Computed values

Calculations on the tetragonal InAl8 (100) surface [#139] (17.6-Å-thick slab) with SevenNet-0 (machine-learned potential) yield a surface energy of 0.5 J/m².
Calculations on the O3-sodium cobalt oxide (11-20) surface (7.2-Å-thick slab) with DFT (r2SCAN) (remark: doubtful: the run may have ended in a false, metastable or unconverged electronic or spin state) yield a surface energy of 2.0 J/m².
Calculations on the tetragonal Ti2Ta5 (100) surface [#139] (8.2-Å-thick slab) with DFT (r2SCAN) yield a surface energy of 2.3 J/m².
With r2SCAN+D3(BJ), we obtain for the tetragonal ScGeTaO6 (100) surface [#102] (7.0-Å-thick slab) a surface energy of 1.4 J/m².
With optPBE-vdW, we obtain for the (110) surface of NbPd3Zn2 [P4/mmm] (6.0 Å film) (remark: doubtful: it includes the strain energy of another functional's geometry) a surface energy of 1.6 J/m².
With DFT (PBEsol), we obtain for the (10-10) surface of CsVMo2O8 [P-3m1] (9.8 Å film) a surface energy of 1.0 J/m².
With r2SCAN+SOC, we obtain for the (110) surface of SrAuAg [Pnma] (7.9 Å film) (remark: doubtful: it includes the strain energy of another functional's geometry) a surface energy of 0.9 J/m².
With PET-OMAD-S (machine-learned potential), we obtain for the (100) surface of Rh2PdSn [I4/mmm] (6.1 Å film) a surface energy of 1.7 J/m².
Calculations on the tetragonal LaIrSn3 (100) surface [#107] (11.9-Å-thick slab) with PET-OMAD-S (machine-learned potential) yield a surface energy of 0.8 J/m².
With r2SCAN+SOC, we obtain for the tetragonal Tl2SeI4 (101) surface [#139] (17.6-Å-thick slab) (remark: doubtful: it includes the strain energy of another functional's geometry) a surface energy of 0.1 J/m².
Calculations on the (110) surface of Y3Ru2Zn [P4/mmm] (9.6 Å film) with HSEsol (remark: doubtful: it includes the strain energy of another functional's geometry) yield a surface energy of 1.6 J/m².
Calculations on the (11-20) surface plane of rhombohedral rubidium hexafluororuthenate(V) (RbRuF6) [#166] (11.7-Å-thick slab) with hybrid DFT (HSE06) yield a surface energy of 0.1 J/m².
Calculations on the tetragonal MgScNi (101) surface [#123] (9.1-Å-thick slab) with DFT (r2SCAN) yield a surface energy of 1.5 J/m².
With hybrid DFT (HSE06), we obtain for the tetragonal HgZn2SSe2 (100) surface [#119] (6.0-Å-thick slab) a surface energy of 0.3 J/m².
Calculations on the (0001) surface of Fe4Co3 [R-3m] (5.7 Å film) with r2SCAN+rVV10 yield a surface energy of 2.9 J/m².
With DFT (r2SCAN), we obtain for the rhombohedral Cd3HgS2Se2 (11-20) surface [#160] (4.2-Å-thick slab) a surface energy of 0.3 J/m².
With DFT (r2SCAN), we obtain for the trigonal LiTl2TiCl6 (10-10) surface [#164] (17.8-Å-thick slab) a surface energy of 0.1 J/m².
With DFT-LDA, we obtain for the trigonal Cd3S2Te (11-20) surface [#156] (10.7-Å-thick slab) (remark: doubtful: it includes the strain energy of another functional's geometry) a surface energy of 0.4 J/m².
With mBEEF, we obtain for the (101) surface of Rb2TeCl6 [I4/m] (5.9 Å film) (remark: doubtful: it includes the strain energy of another functional's geometry) a surface energy of 0.1 J/m².
Calculations on the (010) surface of Y6Bi3TeSe2 [C2/m] (19.2 Å film) with r2SCAN+SOC yield a surface energy of 1.0 J/m².
With r2SCAN+rVV10, we obtain for the (100) surface of In2AlAsSb2 [I-4m2] (4.4 Å film) a surface energy of 0.6 J/m².
With DFT (r2SCAN), we obtain for the tetragonal SrPdAuSi2 (100) surface [#119] (6.5-Å-thick slab) a surface energy of 1.0 J/m².
With r2SCAN+SOC, we obtain for the tetragonal Pt2Cu (001) surface [#139] (11.2-Å-thick slab) a surface energy of 2.0 J/m².
Calculations on the orthorhombic Nb5Co (010) surface [#65] (13.3-Å-thick slab) with DFT (r2SCAN) yield a surface energy of 2.4 J/m².